NbS in P-6m2, +1.5% uniaxial strain along [1-100], other dimensions held / LDA (VWN) / density of states within about 0.2 eV of the Fermi level 0.641 states/eV per atom / mean Fermi velocity 5.490 10⁵ m/s